1. InGaS2, two-dimensional structure: PBE0@PBE calculated smallest direct gap 3.560 eV